Calculated properties

When a KCu3S2(100) slab (C2/m) (19.8-Å-thick slab) is calculated with r2SCAN meta-GGA, the electron affinity is 2.92 eV. When Mg2GeSiN4 (Pc) is calculated with DFT (PBEsol), the hole mass (harmonic mean over directions) is 1.656 m_e, the shear modulus (Hill average) is 93.04 GPa and the Young's modulus (Hill average) is 235.2 GPa. We ran DFT (PBE) on a K4OI2(100) slab (I4/mmm) (8.0-Å-thick slab) and found that its surface energy is 0.18 J/m². We ran DFT-LDA on Sc3AlInN5 (Imm2) and found that its hole mass (harmonic mean over directions) is 0.492 m_e and its energy of mixing from Sc3In2N5 and Sc3Al2N5 in the Immm structure is 9.266 meV/atom. We ran DFT (PBEsol) on InGa2N2Sb (Cm) and found that its lattice constant a is 6.167 Å, its lattice constant b is 12.18 Å and its lattice constant c is 3.174 Å. We ran PW91 on an Ag2In3(10-10) slab (P-3m1) (12.4-Å-thick slab) and found that its work function is 3.86 eV. When a two-dimensional crystal of beta-lead monoxide (Pbcm) (2-layer stack) is calculated with DFT-LDA, the ionization energy is 5.05 eV. We ran DFT (PBE) on lead titanium oxide (P-1) and found that its lattice constant a is 3.798 Å, its lattice constant b is 9.165 Å and its lattice constant c is 9.166 Å.